Calculated properties

According to HSE06 hybrid DFT, the (11-20) surface of SrCaRhGa (R3m) (8.5 Å film) has a computed band gap of 0.00 eV. At the HSE06 hybrid DFT level, the (11-20) surface of Hf2CSe (R3m) (6.8 Å film) shows a computed band gap of 0.00 eV. According to HSE06 hybrid DFT, a (110)-oriented surface of Y4RuNi3 (P4/mmm) (11.8 Å film) has a computed band gap of 0.00 eV. According to r2SCAN meta-GGA, Hg2SeTe (Fdd2) has a computed band gap of 0.00 eV. According to HSE06 hybrid DFT, PbCdSn2S4 (C2/m) has a computed band gap of 0.78 eV. According to HSE03, a (001)-oriented surface of YPdAl (Pnma) (3.8 Å film) has a computed band gap of 0.00 eV. According to HISS, the (001) surface of BaY3Ru (Pmma) (6.6 Å film) has a computed band gap of 0.00 eV. According to vdW-DF, a (100)-oriented surface of K2MnI5 (I4mm) (8.3 Å film) has a computed band gap of 0.49 eV. According to HSE06 hybrid DFT, rhombohedral dysprosium oxide fluoride (remark: doubtful: the run may have ended in a false, metastable or unconverged electronic or spin state) has a computed band gap of 0.00 eV. At the HSE06 hybrid DFT level, a (010) film of Sc7Rh2Se2 (about 14 Å thick (on the ordered crystal's own axes), with Co for the outermost Rh) shows a computed band gap of 0.00 eV. According to HSE06 hybrid DFT, a (001)-oriented surface of permanganate of potash (KMnO4) (Pnma) (11.1 Å film) has a computed band gap of 3.41 eV. According to r2SCAN+SOC, a (100)-oriented surface of ZrPt2Si2 (P4/nmm) (3.9 Å film) has a computed band gap of 0.00 eV. According to HSE06@PBE, a sheet of orthorhombic antimony(III) selenide (2 layers) has a computed band gap of 1.22 eV. Measurements on bulk Sb2Se3 (Pnma) find a band gap of 1.2 eV (300 K). According to HSE06 hybrid DFT, the (100) surface of Y2Zn2Al (P4/mbm) (13.8 Å film) has a computed band gap of 0.00 eV. According to HSEsol, a (10-10)-oriented surface of Hf6ZrTi2 (P6/mmm) (8.4 Å film) has a computed band gap of 0.00 eV. At the DFT (PBEsol) level, a (101)-oriented surface of Hf5Ru4In (P4/mmm) (9.4 Å film) shows a computed band gap of 0.00 eV. At the revTPSS level, Ba3Be3AsP2H3 (R3) shows a computed band gap of 1.55 eV. According to TASK, GaF3 (R-3m) has a computed band gap of 7.24 eV. As measured, GaF3 (rhombohedral, R-3c) has a band gap of 9.6 eV. According to TASK, Cu4Hg2SnGeS8 (Amm2) has a computed band gap of 0.51 eV. At the BEEF-vdW level, the (110) surface of Zr4AgZn (P4/mmm) (4.6 Å film) shows a computed band gap of 0.00 eV. According to HISS, SrAgCu (I-4m2) has a computed band gap of 0.00 eV. According to SCAN, Ba2Pb2HfZr3O12 (P-4m2) has a computed band gap of 3.27 eV. According to r2SCAN meta-GGA, CaRu2S5O (Cm) has a computed band gap of 0.00 eV. At the HSE06 hybrid DFT level, a (100)-oriented surface of RhNi3 (I4/mmm) (3.5 Å film) shows a computed band gap of 0.00 eV.